DFT results

PET-OMat-S (machine-learned potential) gives hafnium monosulfide (space group No. 194) (with the lattice vectors of TiS) a lowest optical phonon at the zone centre (negative if imaginary) of 149.4 cm⁻¹.
PET-MAD-S 1.6 (machine-learned potential) gives SrNa6F8 (space group R-3) a lowest optical phonon at the zone centre (negative if imaginary) of 95.54 cm⁻¹.
DFT (r2SCAN) gives Mg3STe2 (space group Imm2) a lowest optical phonon at the zone centre (negative if imaginary) of 56.86 cm⁻¹.
hybrid DFT (HSE06) predicts that HgZnCdSe3 (space group No. 9) (-1% [010] uniaxial strain) has a lowest optical phonon at the zone centre (negative if imaginary) of 30.04 cm⁻¹.
PET-OMat-S (machine-learned potential) predicts that BaMnGe (space group No. 129) (biaxially strained by -3% in the (100) plane, cell otherwise fixed) has a lowest optical phonon at the zone centre (negative if imaginary) of 53.20 cm⁻¹.
DFT-PBEsol predicts that Pb3Sn2SeTe4 (space group No. 107) (+2.4% [100] uniaxial strain) has a lowest optical phonon at the zone centre (negative if imaginary) of -34.13 cm⁻¹.
DFT (r2SCAN) gives InMoO4F (space group No. 12) a lowest optical phonon at the zone centre (negative if imaginary) of 11.94 cm⁻¹, a mean electronic relative permittivity of 2.916 and a long-wavelength refractive index (mean over directions) of 1.708.
DFT-PBEsol gives MgCd2BeSe4 (space group No. 6) a lowest optical phonon at the zone centre (negative if imaginary) of 28.79 cm⁻¹.
HISS gives Nb2Cr (space group No. 140) a lowest optical phonon at the zone centre (negative if imaginary) of -229.7 cm⁻¹.
GFN1-xTB (tight binding) gives ordered Hf0.25Ti0.75C (space group No. 65) a lowest optical phonon at the zone centre (negative if imaginary) of 154.9 cm⁻¹.
SevenNet-0 (machine-learned potential) gives MgSiF6 (space group R-3) a lowest optical phonon at the zone centre (negative if imaginary) of 77.79 cm⁻¹.
DFT (r2SCAN) gives K3InBr4 (space group No. 139) (+3.6% (001) biaxial strain) a lowest optical phonon at the zone centre (negative if imaginary) of -36.04 cm⁻¹, a mean electronic relative permittivity of 3.032 and a long-wavelength refractive index (mean over directions) of 1.741.